{"formula": "As4O5", "sg": "#11", "xc": "HSE06+D3(BJ)", "m_e* [m0]": 0.58}
{"formula": "Ga2SnTe", "sg": "#122", "xc": "r2SCAN", "remark": "doubtful: the gap is so narrow that the bands may be inverted", "m_e* [m0]": 0.02}
{"formula": "strontium metavanadate (SrV2O6)", "sg": "#12", "xc": "mTASK", "remark": "doubtful", "m_e* [m0]": 2.09}
{"formula": "BaGa2Se2Te2", "sg": "#66", "xc": "HSE06", "m_e* [m0]": 0.34}
{"formula": "CuAgCl2", "sg": "#115", "xc": "AM05", "m_e* [m0]": 0.20}
{"formula": "Hg3SbI3", "sg": "#6", "xc": "PBEsol", "remark": "doubtful: the gap is so narrow that the bands may be inverted", "m_e* [m0]": 0.05}
{"formula": "Cd2Pb2STe3", "sg": "#156", "xc": "LDA", "m_e* [m0]": 0.43}
{"formula": "KPbIrH6", "sg": "P3m1", "xc": "PBEsol", "m_e* [m0]": 0.69}
{"formula": "MgHg2Te3", "sg": "I-4m2", "xc": "r2SCAN+D3(BJ)", "m_e* [m0]": 0.06}
{"formula": "PbNb2O6", "sg": "C2/m", "xc": "LDA+U", "m_e* [m0]": 0.87}
{"formula": "LaBiO2Te", "sg": "#107", "xc": "r2SCAN", "m_e* [m0]": 0.21}
{"formula": "strontium carbonate (SrCO3)", "sg": "#44", "xc": "LDA", "m_e* [m0]": 0.59}
{"formula": "P2Te2S", "sg": "R-3m", "xc": "vdW-DF-C09", "m_e* [m0]": 0.09}
{"formula": "RbK4CuO2Se", "sg": "#123", "xc": "r2SCAN", "m_e* [m0]": 0.71}
{"formula": "SrCa3S4", "sg": "P4/mmm", "xc": "revTPSS", "remark": "doubtful", "m_e* [m0]": 0.41}
{"formula": "Sc2CF2", "sg": "#164", "xc": "HSE06+D3(BJ)", "m_e* [m0]": 0.59}